- trigonal ordered Ba0.5Ca0.5AuAs(11-20) surface (P-3m1, No. 164), thickness t = 4.5 Å: r2SCAN meta-GGA (remark: doubtful: it includes the strain energy of another functional's geometry) specific surface energy 0.81 J/m2